Calculated properties

| Formula | Space group | System | Theory | Result |
|---|---|---|---|---|
| Co2FeMg | R3m | - | r2SCAN meta-GGA | shear modulus μ 56 GPa; E-modulus 147 GPa |
| Mo2Be4CN4 | R3m | - | r2SCAN meta-GGA | crystal density 5.47 g/cm^3; E_compound − E_competing phases 104 meV atom⁻¹; atomization energy per atom 5.65 eV per atom |
| V2SiO4 | Pnma | double counting: following, bands: pbesol, kelvin: 600 | PBEsol+DMFT at 600 K | share of the density of states projected onto magnetic ions at the poorer gap edge in dynamical mean-field theory (0 if there is no gap or a wide band sets it) 0.00 % |
| Zn2PdNb | P4/mmm | - | r2SCAN meta-GGA | atomic volume 15 Å³/atom |
| ScPS4 | C2/m | - | diffusion Monte Carlo on cohesion (with LDA's fixed nodes, against r²SCAN+rVV10) | DMC correction to the cohesive energy -0.21 eV per atom |
| V2OCl4 | C2/m | - | HSE06+D3 | atomic volume 20 Å³/atom |
| Nb6Si | C2/m | - | r2SCAN meta-GGA | formation energy per atom -0.2 eV per atom |
| IrRuTeO6 | P21/c | - | r²SCAN+rVV10 | formation energy per atom -1.0 eV per atom |
| YSr4CsAs4 | P21/c | - | r2SCAN meta-GGA | magnetization M 0.0 μB/atom |
| InTiO | P-6m2 | - | r2SCAN meta-GGA | crystal density 5.75 g/cm^3; E_compound − E_competing phases 342 meV atom⁻¹; atomization energy per atom 4.84 eV per atom; density of states at the Fermi energy 0.44 per eV per atom |
| In4Ba6NOF25 | Pm | - | HSE06 hybrid DFT | calculated band gap 3.1 eV |
| NiCoMg(103) surface | Imma | - | r2SCAN meta-GGA | WF 4.1 eV |
| MnCoNaRbSe3 | C2/c | - | r2SCAN meta-GGA | formation energy per atom -0.9 eV per atom |
| Sc3O5 | P-1 | - | r2SCAN meta-GGA | formation energy per atom -3.5 eV per atom |
| PdFe5Sb4 | Cm | - | r2SCAN meta-GGA | K0 86 GPa |
| MgTeO4 | P21/c | - | r²SCAN+rVV10 | crystal density 5.41 g/cm^3; E_compound − E_competing phases -54 meV atom⁻¹; atomization energy per atom 4.46 eV per atom |